Simulation summary

[B2GP-PLYP-D3(BJ)//ωB97X-D3(BJ)] gas-phase dissociative electron attachment e⁻ + InH3(NHMe2) → InH2(NHMe2)⁻ (as loosely held pieces) + H (remark: not checked against measurements): thermochemical threshold Eth(0 K) = 2.25 eV
[ωB97M-V//ωB97X-D3(BJ)] the gas-phase dissociative electron attachment e⁻ + SnH3(iPr) → SnH3 + iPr⁻ (remark: not checked against measurements): thermochemical threshold Eth(0 K) = 2.85 eV
[CCSD(T)//ωB97X-D3(BJ)] dissociative attachment of a free electron to an isolated CaI molecule producing Ca and I⁻ (remark: not checked against measurements): thermochemical threshold Eth(0 K) = -0.27 eV
[PBE0-D3(BJ)//ωB97X-D3(BJ)] gas-phase electron-impact dissociative ionization HfHCl2 + e⁻ → Cl⁺ + HfHCl + 2e⁻ (remark: not checked against measurements): thermochemical threshold Eth(0 K) = 18.37 eV